NiRh2Al5 [Pmm2, #25]; PET-OMat-S (machine-learned potential); arithmetic mean of the Voigt and Reuss shear moduli: 60.42 GPa; E_Hill: 157.3 GPa
KLaNbRuO6 [F-43m, #216], +3% uniaxial strain parallel to [111]; PBEsol; near-Fermi-level density of states (DOS, window half-width ≈ 0.2 eV): 0.351 states/eV per atom; max. atomic spin moment ms: 0.664 Bohr magnetons; strain energy: 2.890 meV atom⁻¹; uniaxial stress (+ tensile, − compressive): 3.133 GPa
HfZr4Ti3Si8 [Pm, #6], (001)-plane biaxial strain: -0.75%; PET-MAD-S 1.6 (machine-learned potential); cell volume per atom: 16.4 Å^3/atom
MgCd5Se3Te3 [P3m1, #156], -0.5% uniaxial strain parallel to [0001]; HSE06@PBE; calculated band-gap energy: 1.07 eV